DFT results

Crystal  Symmetry  System  Functional  Remark  Mean electron mass [electron masses]
trigonal Mg1 Pb1 Se1 Te1  P3m1  -  PBEsol  -  0.40
orthorhombic Br1 F3  Cmc21  +0.5% (001) biaxial strain  PBE+D3(BJ)  doubtful  1.54
tetragonal Ba1 O6 Sr1 Ti2  P4/mmm  with the lattice vectors of BaSrHf2O6  PBE  -  0.65
orthorhombic As1 B2 Ga2 N3  Pmm2  -  r²SCAN+rVV10  -  0.36
Mo4S3Te5  Cm  -3.6% uniaxial strain along [010]  optB88-vdW  -  0.67
LaScAl2O6  P-3m1  -  PBEsol  -  0.41
orthorhombic Mg7 O8 Zn1  Cmmm  -  LDA  -  0.36
rhombohedral Li1 Nb1 S3  R3c  -3% (0001) biaxial strain  r²SCAN+D3(BJ)-ATM  -  0.86
trigonal C8 Si7 Sn1  P3m1  -  WC  -  0.39
orthorhombic O12 Te1 W3  Amm2  -  PBEsol  doubtful  0.49
GeZnO2  P4mm  -  r²SCAN+rVV10  doubtful  0.54
tetragonal Al1 Lu2 O6 Sc1  P4/mmm  -  mBJ  -  0.60
orthorhombic Hf3 O8 Zr1  Pmm2  -0.8% (100) biaxial strain  PBEsol  -  0.80
TaNb2PO10  Pm  -  TPSS  doubtful  1.37
orthorhombic O8 Ti3 Zr1  Immm  -1% (001) biaxial strain  GFN1-xTB (tight binding)  doubtful  2.02
orthorhombic Al3 As2 P1  Imm2  -  PBEsol+D3(BJ)  doubtful  0.31
rhombohedral Na2 O3 Sn2  R-3m  -  LDA  -  0.25
monoclinic Al1 Ga5 N6  Cm  +4.5% (100) biaxial strain  RPBE  -  0.14
cubic In4 Mg1 O8 Zn1  F-43m  -  PBE  -  0.21
B1 MgSe  -  -  GLLB-SC  -  0.33
Hf1 S4 Zr1  -  sheet, uniaxially strained in-plane by +3%, normal to a shortest lattice vector, remaining dimensions unchanged  PBE  doubtful  0.47
tetragonal I5 Pb2 Rb1  I4/mcm  -  PBEsol  doubtful  0.36
β-Li3PO4  Pmn21  +1.6% [001] uniaxial strain  rSCAN  -  0.60
GeSi2N4  Pm  -  PBE  -  0.40